With r2SCAN+U, we obtain for Ni5Pd3O12 (R3) a modulus of rigidity of 89 GPa and an elastic modulus of 233 GPa.